DFT results

[ωB97M-V//r2SCAN+rVV10] amorphous Al₂O₃ with 7.2 OH/nm², reaction [C2H3O2]* + Ru(EtCp)2 → EtCp* + [C2H3O2]Ru(EtCp)* (Ru(EtCp)2 = bis(ethylcyclopentadienyl)ruthenium) at a full inhibitor layer of acetic acid (bound by AcOH + OH* → C2H3O2* + H2O; 5.4 per nm²), less one molecule per cell,, surface cell area 1.11 nm² (remark: not checked against measurements; from a constrained structure, not a true saddle; one patch of a glass that a learned potential made; the reference layer relaxed to a lower form; the slab has a lower form): ΔE‡ relative to the separated reactants = 3.51 eV, surface reaction barrier starting from the adsorbed state = 4.48 eV
[r2SCAN+rVV10] clean tungsten (110) surface, reaction HfCp(NMe2)3 → C11H22HfN3* + H* (by C-H scission; HfCp(NMe2)3 = (cyclopentadienyl)tris(dimethylamido)hafnium) at a full inhibitor layer of butanethiol (bound by BuSH → C4H9* + S* + ½ H2; 2.7 per nm²), less one molecule per cell,, surface cell area 1.48 nm² (remark: not checked against measurements; an unconfirmed saddle): ΔE‡ relative to the separated reactants = -0.91 eV, surface reaction barrier starting from the adsorbed state = 0.40 eV, change in transition-state energy due to the inhibitor (inhibited − uninhibited, most favorable site on each) = 2.30 eV
[HSE06-D3(BJ)//r2SCAN+rVV10] amorphous SiO₂ with 4.1 OH/nm², reaction Ru(tmm)(CO)3 → Ru(tmm)(CO)2* + CO (Ru(tmm)(CO)3 = tricarbonyl(trimethylenemethane)ruthenium) at a full inhibitor layer of 1,3-dimethylimidazol-2-ylidene (bound by IMe + H* → C5H9N2*; 0.7 per nm²), surface cell area 1.45 nm² (remark: not checked against measurements; from a constrained structure, not a true saddle; one patch of a glass that a learned potential made; the slab has a lower form): ΔE‡ relative to the separated reactants = 1.02 eV, surface reaction barrier starting from the adsorbed state = 1.75 eV, change in transition-state energy due to the inhibitor (inhibited − uninhibited, most favorable site on each) = 0.07 eV
[RPBE//r2SCAN+rVV10] amorphous RuO₂ film on Ru(0001) bearing 3.8 OH/nm² (model of the native oxide on Ru), reaction O-H* + RuO4 → O* and (RuO4·H)*, surface cell area 1.57 nm² (remark: r2SCAN+rVV10 missed its lab check on barriers; its electronic state is in doubt; one patch of a glass that a learned potential made; other bonds change too): ΔE‡ relative to the separated reactants = 1.59 eV
[r2SCAN+rVV10] amorphous Ta₂O₅ with 4.7 OH/nm², reaction [C5H13O2Si]* + Ru(tmm)(CO)3 → [C5H13O2Si]Ru(tmm)(CO)2* + CO (Ru(tmm)(CO)3 = tricarbonyl(trimethylenemethane)ruthenium) at a full inhibitor layer of trimethoxy(propyl)silane (bound by Si(nPr)(OMe)3 + H* → SiC5H13O2* + CH4O; 1.6 per nm²), less one molecule per cell,, surface cell area 1.27 nm² (remark: not checked against measurements; an unconfirmed saddle; one patch of a glass that a learned potential made; the slab has a lower form): ΔE‡ relative to the separated reactants = 1.33 eV, surface reaction barrier starting from the adsorbed state = 2.05 eV
[ωB97M-V//r2SCAN+rVV10] amorphous HfO₂ with 6.7 OH/nm², reaction [C4H9O3P]H* + HfCp(NMe2)3 → [C4H9O3P]Hf(C5H5)(NMe2)2* + HNMe2 (HfCp(NMe2)3 = (cyclopentadienyl)tris(dimethylamido)hafnium) at a full inhibitor layer of butylphosphonic acid (bound by BuPO3H2 + OH* → PC4H10O3* + H2O; 3.3 per nm²), less one molecule per cell,, surface cell area 1.19 nm² (remark: not checked against measurements; from a constrained structure, not a true saddle; one patch of a glass that a learned potential made): ΔE‡ relative to the separated reactants = -0.89 eV, surface reaction barrier starting from the adsorbed state = 0.44 eV
[r2SCAN+rVV10] bare Cu(111), reaction Hf(NMe2)4 → C8H23HfN4* + H* (by C-H scission; Hf(NMe2)4 = tetrakis(dimethylamido)hafnium) at a full inhibitor layer of butylamine (bound by BuNH2 → C4H10N* + ½ H2; 6.1 per nm²), less one molecule per cell,, 1.48 nm² cell (remark: not checked against measurements): ΔE‡ relative to the separated reactants = 1.96 eV, surface reaction barrier starting from the adsorbed state = 2.60 eV
[rev-vdW-DF2//r2SCAN+rVV10] a-Si₃N₄ slab terminated by NH₂ (4.3 nm⁻²) and NH (4.3 nm⁻²), reaction N-H* + MoCl5 → N-MoCl4* + HCl at a full inhibitor layer of benzoic acid (bound by PhCOOH + NH2* → C7H5O2* + NH3; 4.3 per nm²), less one molecule per cell,, surface cell area 1.16 nm² (remark: not checked against measurements; its edge-sharing tetrahedra may be unusually reactive; one patch of a glass that a learned potential made; the slab has a lower form): ΔE‡ relative to the separated reactants = 1.46 eV, surface reaction barrier starting from the adsorbed state = 2.08 eV, change in transition-state energy due to the inhibitor (inhibited − uninhibited, most favorable site on each) = 2.30 eV, reaction energy before product desorption, relative to the separated reactants = 1.05 eV, ΔE, separated reactants → separated products = 0.18 eV
[PBE0-D3(BJ) on r2SCAN+rVV10 geometries] a-SiN:H with 20 at.% H (Si₄₄N₆₂H₂₆ model), reaction Si-H + H2S → Si-SH + H2 of one molecule with one Si-H bond, one representative 1.48 Å bond, attacked Si coordinated by 1 H and 3 N, leaving H by 1 Si (remark: barely checked against measurements; the glass is a bond-switching model; probably about 0.2 eV too low, to judge by coupled cluster on molecules): reaction barrier measured from the free molecule and the empty glass = 1.76 eV, activation energy relative to the molecule's lowest-energy state next to the bond = 1.39 eV
[r2SCAN+rVV10] clean (100) surface of TiN, reaction [C4H7O]* + Ru(EtCp)2 → EtCp* + [C4H7O]Ru(EtCp)* (Ru(EtCp)2 = bis(ethylcyclopentadienyl)ruthenium) at a full inhibitor layer of butanal (bound by butanal → C4H7O* + ½ H2; 5.6 per nm²), surface cell area 1.78 nm² (remark: not checked against measurements; a structure isn't fully relaxed; from a constrained structure, not a true saddle): ΔE‡ relative to the separated reactants = 6.87 eV, surface reaction barrier starting from the adsorbed state = 7.71 eV
[PBE0-D3(BJ) on r2SCAN+rVV10 geometries] H₁₂Si₁₀₈ model of a-Si:H with 10% H, reaction Si-Si + HF → Si-F + H-Si of one molecule with one Si-Si bond, typical-bond average, N = 2 (remark: barely checked against measurements; a learned potential made the glass; some cells of the glass have a lower form; probably about 0.2 eV too low, to judge by coupled cluster on molecules; many such bonds gave no path): reaction barrier measured from the free molecule and the empty glass = 1.63 eV
[r2SCAN on r2SCAN+rVV10 geometries] Y₂Si₂O₇ in the amorphous state, reaction Y-O + H2O → Y-OH + H-O of one molecule with one Y-O bond, for one 2.37 Å bond chosen as representative, with 7 O around the Y under attack and 1 Si plus 2 Y around the leaving O, at 87° and 129° to the bond (remark: barely checked against measurements; a learned potential made the glass; other bonds change too; probably about 0.2 eV too low, to judge by coupled cluster on molecules; the search is unsure in glasses with a metal; the attacked bond doesn't fully break): reaction barrier measured from the free molecule and the empty glass = 1.09 eV
[ωB97M-V//r2SCAN+rVV10] hydroxylated monoclinic ZrO2(-111), with 4.5 bridging OH per nm², reaction O-H* + Zr(NMe2)4 → O-Zr(NMe2)3* + HNMe2 (Zr(NMe2)4 = tetrakis(dimethylamido)zirconium) at a full inhibitor layer of acetic acid (bound by AcOH + OH* → C2H3O2* + H2O; 4.5 per nm²), less one molecule per cell,, 1.33 nm² cell (remark: not checked against measurements; an unconfirmed saddle): ΔE‡ relative to the separated reactants = -1.15 eV, surface reaction barrier starting from the adsorbed state = 0.08 eV, change in transition-state energy due to the inhibitor (inhibited − uninhibited, most favorable site on each) = 1.56 eV
[r2SCAN+rVV10] bare Ru(0001), reaction [C4H9S]* + HfCl4 → Cl* + [C4H9S]HfCl3 at a full inhibitor layer of butanethiol (bound by BuSH → C4H9S* + ½ H2; 5.7 per nm²), less one molecule per cell,, 1.57 nm² cell (remark: not checked against measurements; from a constrained structure, not a true saddle; the top may be a constrained point on the way into the layer): ΔE‡ relative to the separated reactants = 0.79 eV
[rev-vdW-DF2//r2SCAN+rVV10] amorphous TiO₂ with 4.1 OH/nm², reaction Ru(tmm)(CO)3 → Ru(tmm)(CO)2* + CO (Ru(tmm)(CO)3 = tricarbonyl(trimethylenemethane)ruthenium) at a full inhibitor layer of (dimethylamino)trimethylsilane (bound by SiMe3(NMe2) + H* → SiC3H9* + C2H7N; 3.4 per nm²), less one molecule per cell,, surface cell area 1.46 nm² (remark: not checked against measurements; one patch of a glass that a learned potential made): ΔE‡ relative to the separated reactants = 1.27 eV, surface reaction barrier starting from the adsorbed state = 1.79 eV, change in transition-state energy due to the inhibitor (inhibited − uninhibited, most favorable site on each) = 0.21 eV, reaction energy before product desorption, relative to the separated reactants = 0.83 eV, ΔE, separated reactants → separated products = 0.98 eV
[rev-vdW-DF2//r2SCAN+rVV10] bare Mo(110), reaction Mo(NMe2)4 → Mo(NMe2)3* + NMe2* (Mo(NMe2)4 = tetrakis(dimethylamido)molybdenum), 1.12 nm² cell (remark: r2SCAN+rVV10 missed its lab check on barriers; a higher saddle may lie on the way; other bonds change too): ΔE‡ relative to the separated reactants = -3.85 eV
[r2SCAN on r2SCAN+rVV10 geometries] Si₂₇C₁₈O₄₅H₅₄ supercell representing low-k OSG (SiCOH) with 2 terminal methyls per 3 Si, reaction Si-CH3 + HBr → Si-Br + CH4 of one molecule with one Si-CH3 bond, one typical bond, r = 1.85 Å, θ(Si–C–X) = 108°/112°/113°, nearest neighbors of attacked Si: 3 O and 1 C, of leaving C: 3 H and 1 Si (remark: barely checked against measurements; the glass is a bond-switching model; probably about 0.2 eV too low, to judge by coupled cluster on molecules; a higher saddle may lie on the way): reaction barrier measured from the free molecule and the empty glass = 1.70 eV, activation energy relative to the molecule's lowest-energy state next to the bond = 1.78 eV
[r2SCAN+rVV10] clean cobalt (0001) surface, reaction [C5H14NSi]* + HfCl4 → Cl* + [C5H14NSi]HfCl3* at a full inhibitor layer of (dimethylamino)trimethylsilane (bound by SiMe3(NMe2) → SiC5H14N* + ½ H2; 2.0 per nm²), surface cell area 1.47 nm² (remark: not checked against measurements; the top may be a constrained point on the way into the layer): ΔE‡ relative to the separated reactants = -0.51 eV
[rev-vdW-DF2//r2SCAN+rVV10] Si(111):H with one H per top Si, etch step Cl(g) → Cl (on the site's own Si), with the surface's Si-Si (the named bond) parted (the first reaction of Cl• near the Si-Si back bond of (*Si)2SiCl2; once the site has reacted with 1 HCl), 1.15 nm² supercell (remark: r2SCAN+rVV10 missed its lab check on barriers; a barrierless path may exist; another bond may react more easily; its electronic state is in doubt; semilocal DFT tends to lower or remove radicals' barriers; the etchant has already bound at the start; the path was followed in a higher electronic state; the saddle may be that of another motion; without the halogen atom's spin-orbit coupling): saddle-point energy relative to the separated reactants = -1.33 eV